Calculated properties

With r2SCAN+rVV10, we obtain for a surface O atom (bonded to 2 Hf, and to Zr of the adsorbate; 0.1 Å above the adsorbate-free surface's top heavy atom) beside intact adsorbed ZrCl4 on clean (001) face of HfO$_2$ in the monoclinic phase (adsorbate coverage of 0.95 per nm²) (remark: the surface is metastable, as it has a lower form; partly dissociated, with a bond stretched by over 18%; a bond of the surface opens) an O-Hf bond length (min) of 2.02 Å, a d$_{max}$(O–Hf) of 2.51 Å and a d(O–Zr_ads) of 2.01 Å.